Crystal & Symmetry & Functional & Remark & Energy of formation [eV/atom] \\
\hline
CsRbLi₂Se₂ & P4mm & OFR2 & - & -1.3 \\
Ca₃NP & P6₃/mmc & r²SCAN+rVV10 & - & -1.1 \\
WNbC₂ & Amm2 & LDA & doubtful: it includes the strain energy of another functional's geometry & -0.2 \\
Ba₄SbCl₅ & Immm & PBEsol & - & -2.2 \\
Hf2TiO6 & C2/m & r2SCAN & - & -3.5 \\
KHI₂ & I4/mcm & vdW-DF3-opt1 & - & -1.0 \\
Sn₂TaS₃Te₃ & P3m1 & optB88-vdW & - & -0.4 \\
ZrVIr & Imma & SCAN & doubtful: it includes the strain energy of another functional's geometry & -0.9 \\
BaSrPd₄Sn₄ & P1̄ & r2SCAN & - & -0.7 \\
Ga5N4Sb & R3m & r2SCAN & - & -0.4 \\
TaNbW₄Mo₂ & P4̄m2 & HSE06 & doubtful: it includes the strain energy of another functional's geometry & -0.1 \\
Pb3Zr2TiO9 & P3m1 & HSE06 & - & -2.5 \\
Nb₂MoW & Ama2 & PET-OMat-S (machine-learned potential) & - & 0.1 \\
AlScIn₂N₄ & C2/m & r2SCAN & - & -0.8 \\
Ge₃PbC₄ & Pm & LDA & - & 0.9 \\
Pt₄AlGa₃ & Im3̄m & r2SCAN & - & -0.6 \\
Zr₂MoPd & Fm3̄m & PBEsol & - & -0.4 \\
TiPt₃ & I4/mmm & HSE06 & - & -1.0 \\
Sc₂SnS₄ & C2/m & r2SCAN & - & -1.7 \\
Mg₄Cd₃O₇ & I4/mmm & r²SCAN+D3(BJ) & doubtful: it includes the strain energy of another functional's geometry & -2.2 \\
Mg₄IrCuIn₂ & P6̄m2 & optB88-vdW & doubtful: it includes the strain energy of another functional's geometry & -0.2 \\
Pb₄Cd₂Se₃Te₃ & Cm & LDA & - & -0.4 \\
MnCoIrSn & Pmmm & RPA@PBEsol & doubtful: it includes the strain energy of another functional's geometry & -0.2 \\
CsLiPtF₆ & P312 & PBEsol & - & -2.2 \\